Calculated properties

According to DFT-HSE06, NaAgP6O16 [No. 1] has a calculated band gap of 4.8 eV.

According to DFT-r2SCAN, Ca2AuSb [No. 225] has an energy of formation of -1.0 eV per atom.